Simulation summary

Compound  Symmetry  Theory  Mean distance between the yttrium site and the 10 closest atoms [Å]
yttrium dicarbide  #15  DFT (PBEsol)  2.622